otherwise H-covered Si(110), band of the Ge-Si stretch of SiH2 bonded to Cl and Ge (mixed with the motion of the slab's own bonds; one mode per cell) at the reacting site before the step SiH2Cl* → SiH* + HCl(g) (at two bonded surface atoms (Ge-SiH2Cl and Ge-H)), 1.3 nm² cell; rev-vdW-DF2 (remark: less sure, as it couples to atoms that were held); harmonic wavenumber: 324 cm-1
amorphous SiO2 with 4.1 OH/nm², band of the Hf-N stretch of N bonded to two C and Hf (mixed with the rock of CH3 bonded to N; the higher in wavenumber of 2 such; one mode per cell) at the reacting site before the step O-H* + O-Hf(C5H5)(NMe2)2* → (O)2Hf(C5H5)(NMe2)* + HNMe2 (earlier: HfCp(NMe2)3 binds at O-H and loses NMe2 as HNMe2), 1.5 nm² cell; PBEsol (remark: such values missed their lab check in r2SCAN+rVV10; one small patch, and a learned potential made the glass); harmonic wavenumber: 529 cm-1